{"compound": "In5N2P2As", "space_group": "I-4m2, tetragonal", "system": "Sn_In center (next to 4 P), 20% Sn-doped", "method": "PBEsol", "a-axis lattice constant [angstrom]": 3.953, "lattice parameter c [angstrom]": 27.93, "average distance from the impurity site to the 4 nearest atoms [angstrom]": 2.519, "relative variation of the volume per atom [%]": 1.714}
{"compound": "GeSi3", "space_group": "Cmcm, orthorhombic", "system": "P_Si center (next to 1 Ge and 3 Si), 1 in every 24 substituted", "method": "PBEsol", "a-axis lattice constant [angstrom]": 7.745, "b [angstrom]": 10.90, "lattice parameter c [angstrom]": 3.885, "average distance from the impurity site to the 4 nearest atoms [angstrom]": 2.359, "relative variation of the volume per atom [%]": -0.667}
{"compound": "Zn2Al5", "space_group": "C2/m, monoclinic", "method": "PBE", "a-axis lattice constant [angstrom]": 9.437, "b [angstrom]": 2.883, "lattice parameter c [angstrom]": 8.369, "density ρ [g/cm3]": 3.895, "mean nearest-neighbour (NN) spacing [angstrom]": 2.808, "conventional-cell β [°]": 95.67}
{"compound": "Heusler TiAlRu2", "space_group": "Fm-3m, cubic", "system": "Ag_Ru center, 1 in every 16 substituted", "method": "PBEsol", "a-axis lattice constant [angstrom]": 6.040, "average distance from the impurity site to the 8 nearest atoms [angstrom]": 2.688, "relative variation of the volume per atom [%]": 0.757}
{"compound": "SnGe6Pb", "space_group": "P3m1, trigonal", "method": "LDA", "a-axis lattice constant [angstrom]": 4.147, "lattice parameter c [angstrom]": 13.71}
{"compound": "Mg5HgSTe5", "space_group": "Cm, monoclinic", "method": "PBEsol", "a-axis lattice constant [angstrom]": 16.47, "b [angstrom]": 4.482, "lattice parameter c [angstrom]": 10.61, "density ρ [g/cm3]": 4.361, "mean nearest-neighbour (NN) spacing [angstrom]": 2.681, "conventional-cell β [°]": 105.3}
{"compound": "MnFeP2Te6", "space_group": "R3, rhombohedral", "method": "rVV10", "remark": "doubtful", "a-axis lattice constant [angstrom]": 7.008, "lattice parameter c [angstrom]": 18.33, "density ρ [g/cm3]": 5.997, "mean nearest-neighbour (NN) spacing [angstrom]": 2.539, "average interlayer spacing [angstrom]": 6.109}
{"compound": "BaSrF2Cl2", "space_group": "Imma", "system": "Se substituting for Cl (9-fold site), 1 in 8", "method": "PBE", "a-axis lattice constant [angstrom]": 6.080, "b [angstrom]": 6.154, "lattice parameter c [angstrom]": 14.51, "average distance from the impurity site to the 9 nearest atoms [angstrom]": 3.260, "relative variation of the volume per atom [%]": 1.492}